First-principles data

Formula & Case & Functional & Remark & ΔEB(Si 2p3/2) relative to Si coordinated by 3 H and one Si in Si2H6 gas [eV] \\
\hline
beta-Si3N4 (0001) (clean surface) & Si atom (bonded to 3 H and Si; 2.5 Å above the adsorbate-free surface's top heavy atom) of intact adsorbed Si2H6, adsorbate coverage of 0.67 per nm² & PBEsol ΔSCF on r²SCAN+rVV10 geometries & not checked against measurements; the surface is metastable, as it has a lower form; at best metastable, as a reacted form is lower & -0.59 \\